Compound	System	Theory	Remark	Energy difference from the polar Pca2_1 phase, E − E(Pca2_1) [meV per formula unit]
K-doped m-HfO$_2$ (P21/c), 6.25 cat% K, with 4.69% compensating O vacancies	stress-free, Hf$_{30}$K$_2$O$_{61}$ SQS supercell, one configuration	HSE06 on r2SCAN+rVV10 geometries	not checked against measurements; the polar phase is strongly distorted	-59.2
Pbca HfO$_2$ doped with 3.12% Ca on the cation sublattice, with 1.56% charge-compensating plus 3.12% uncompensated vacancies on the O sublattice	stress-free, Hf$_{31}$CaO$_{61}$ SQS supercell, one configuration	LDA	not checked against measurements	-15.5
monoclinic (P21/c) HfO2 with Sc on 3.12% of the cation sites and V on 3.12% of the cation sites	stress-free, one quasi-random Hf30ScVO64 cell	HSE06 on r2SCAN+rVV10 geometries	not checked against measurements	-62.4
Tb-doped m-Hf$_{0.5}$Zr$_{0.5}$O$_2$ (P21/c), 18.8 cat% Tb, with 4.69% compensating O vacancies	stress-free, Hf$_{13}$Zr$_{13}$Tb$_6$O$_{61}$ SQS supercell, one configuration	HSE06 on r2SCAN+rVV10 geometries	not checked against measurements; the polar phase is strongly distorted; a more distorted form of the stress-free polar phase is lower	-33.0
tetragonal (P42/nmc) Hf0.5Zr0.5O2 with Gd on 12.5% of the cation sites and F on 6.25% of the anion sites	stress-free, one quasi-random Hf14Zr14Gd4O60F4 cell	PBEsol	the same calculation in r2SCAN+rVV10 missed its lab check	27.1
t-Hf$_{0.25}$Zr$_{0.75}$O$_2$:Mg (P42/nmc) with 3.12% Mg on the cation sublattice and 1.56% charge-compensating V_O on the O sublattice	stress-free, Zr$_{24}$Hf$_7$MgO$_{63}$ SQS supercell, one configuration	r²SCAN	the same calculation in r2SCAN+rVV10 missed its lab check	30.7
antipolar orthorhombic (Pbca) HfO2 with Ca on 6.25% of the cation sites and Ta on 12.5% of the cation sites	stress-free, one quasi-random Hf26Ta4Ca2O64 cell	HSE06 on r2SCAN+rVV10 geometries	not checked against measurements	-9.2
antipolar orthorhombic (Pbca) ZrO2 with Y on 6.25% of the cation sites and V on 6.25% of the cation sites	stress-free, one quasi-random Zr28Y2V2O64 cell	r2SCAN+rVV10	not checked against measurements	6.5